Calculations on U2C3N (space group C2/m) with r2SCAN meta-GGA yield a formation energy of -0.6 eV/atom.